DFT results

DFT (r2SCAN) predicts that interstitial Mg in BN [F-43m] (neutral) has an on-site force constant of Mg along the softest direction of 29.7 eV/Å², an on-site force constant of Mg along the intermediate principal axis of 30.7 eV/Å² and an on-site force constant of Mg along the stiffest direction of 60.8 eV/Å².